Os2GeSi in P21, (001) surface
functional: r2SCAN meta-GGA
remark: may be polar
surface energy: 2.10 J/m2

RhSn in P213, (100) surface
functional: r2SCAN meta-GGA
surface energy: 1.10 J/m2

(230) ordered In0.75Ga0.25N surface in Pmn21
functional: r²SCAN+rVV10
surface energy: 1.79 J/m2

(110) Ra2P2S6 surface in P21/c
functional: r²SCAN+rVV10
surface energy: 0.30 J/m2

(131) KLu2CuS4 surface in Cmcm
functional: r2SCAN meta-GGA
surface energy: 0.64 J/m2

(111) Ba2P2S6 surface in P-1
functional: r²SCAN+rVV10
surface energy: 0.39 J/m2

(10-11) VSeS surface in R3m
functional: r2SCAN meta-GGA
surface energy: 0.33 J/m2

(106) BaSr2AgCdS3F3 surface in P-4m2
functional: r2SCAN meta-GGA
remark: may be polar
surface energy: 0.59 J/m2

(11-24) SrCu2Si surface in P63/mmc
functional: r2SCAN meta-GGA
surface energy: 1.01 J/m2

(001) HoWO4Cl surface in P4/nmm
functional: r2SCAN meta-GGA
surface energy: 0.32 J/m2

(10-10) Ni2PtGa3 surface in P6/mmm, NSP calculation
functional: r2SCAN meta-GGA
surface energy: 1.73 J/m2

(150) Ba3Bi2O surface in Cmcm
functional: r²SCAN+rVV10
surface energy: 0.51 J/m2

(110) Tm3AlO6 surface in Cmc21
functional: r2SCAN meta-GGA
surface energy: 1.19 J/m2

Th2GeTe in R-3m, (10-17) surface
functional: r2SCAN meta-GGA
surface energy: 0.93 J/m2

(111) Tl2WO4 surface in C2
functional: r2SCAN meta-GGA
surface energy: 0.19 J/m2

CdZnO2 in P41212, (201) surface
functional: r2SCAN meta-GGA
surface energy: 0.91 J/m2